DFT results

compound; case; method; remark; shortest bond from adsorbate C to surface Mo [Å]; longest Mo-C bond length within the adsorbate [Å]; longest C-C bond length within the adsorbate [Å]
Mo(C6H6)2 adsorbed on Mo(110) precovered with 9.1 NH per nm²; 1.75 nm² cell; rev-vdW-DF2; the layer rearranges into a higher form than its reference, and a lower one may exist; 2.30; 2.39; 1.50